First-principles data

Q: What does ωB97M-V//ωB97X-D3(BJ) give for gaseous TaCl4(NH3) (name: amminetetrachlorotantalum) (remark: not checked against measurements)?
A: The adiabatic ionization energy is 6.82 eV.

Q: What does GGA-PBEsol give for Mg/Si co-substituted AlN in the layered hexagonal phase, kept flat, with cation-site fractions of 16.7% and 16.7%, respectively (σ = 0, single SQS configuration, Al₃₂Mg₈Si₈N₄₈) (remark: not checked against measurements)?
A: The lattice constant a is 3.316 Å and the lattice constant c is 4.147 Å.